DFT results

compound, symmetry, functional, E_form [eV atom⁻¹]
Sr2InSn3, #8, r2SCAN, -0.54